At the r²SCAN level, BaSrCaAs2 [P21/m] shows an E_form of -1.38 eV per atom.